Calculated properties

Formula, Case, Functional, Remark, ¹⁷O quadrupole coupling constant (C_Q) [MHz]
a-InGaZnO₄ cooled at a rate of 3 × 10¹² K/s, "O atom (bonded to 1 In and 2 Ga; 3.20 Å from the defect) at an O vacancy (charge 0; the missing O was bonded to 2 Ga and 2 Zn; nearest metals Ga at 1.5 Å, Zn at 1.8 Å, Zn at 1.9 Å, Ga at 2.4 Å and Zn at 3.5 Å)", LAK on r2SCAN geometries, such values missed their lab check; a learned potential made the glass, 4.61